[HSE06@PBE] argutite (germanium dioxide), (001)-oriented surface, 7.2 Å slab: IP = 8.33 eV
[HSE06@PBE] ordered Si0.5Sn0.5 (space group P6_3mc), (10-10)-oriented surface, 7.4 Å thick hydrogen-passivated film: IP = 4.95 eV
[HSE06@PBE] ordered MgSn0.5Si0.5N2 (space group I-4), (100)-oriented surface, 4.7 Å slab: IP = 5.21 eV
[PBE] InGaNAs (space group R3m), (11-20)-oriented surface, 7.6 Å slab: IP = 5.03 eV
[RPBE+D3] ordered Mg0.5Zn0.5Cl2 (space group P2/m), free-standing 2D crystal, 2-layer: IP = 7.83 eV
[r2SCAN] B2AsSb (space group R3m), (11-20) surface, 7.1 Å film: IP = 5.15 eV
[PBEsol] ordered In0.5Al0.5Sb (space group P3m1), (11-20)-oriented surface, 6.7 Å slab: IP = 4.98 eV
[r2SCAN] wurtzite BP (space group P63mc), (11-20) surface, 7.9 Å film: IP = 5.85 eV
[PBE] GeSi2 (space group P3m1), (11-20)-oriented surface, 7.8 Å thick hydrogen-passivated film: IP = 4.65 eV
[PBE0@PBE] BaSnF4 (barium tetrafluorostannate) (space group P4/nmm), free-standing 2D crystal, 2-layer: IP = 6.66 eV
[HSE06] ordered W0.25Mo0.75O3 (space group Amm2), free-standing 2D crystal, 2-layer (remark: doubtful): IP = 8.69 eV
[HSE06] HfSnS2Se2 (space group Pm), free-standing 2D crystal, 2-layer (remark: doubtful): IP = 6.22 eV